## TS1 (aqueous Ge–O cleavage by HF₂⁻, Ge(OH)₃-OGe(OH)₃ cluster model of GeO₂), 6 further explicit waters, etchant at 1 mol/L, associative path; at this point: Ge-F forms
B3LYP-D4/C-PCM results
length of the Ge–O bond to the leaving group: 1.764 angstrom
magnitude of the unstable-mode frequency: 97 cm^-1
bond-forming Ge–F distance: 2.530 angstrom
angle between the forming bond and the leaving-group bond: 83 °

## intermediate in the aqueous cleavage of the Ge-O bond of Ge(GeH3)3-OH (a cluster model of germanium) by OH⁻, 3 further explicit waters, etchant at 1 mol/L, associative path; at this point: adduct
B3LYP-D4/C-PCM results
length of the Ge–O bond to the leaving group: 2.167 angstrom